{"compound": "interstitial H in amorphous InGaZnO4", "system": "charge -1, with H bonded to Zn at 1.72 Å, In at 1.79 Å, and 2.35 Å from the nearest O", "method": "r2SCAN", "remark": "a learned potential made the glass; this method's wavenumbers just missed their lab check", "highest harmonic wavenumber of H [cm-1]": 1815, "Bader charge of H [e]": -0.43}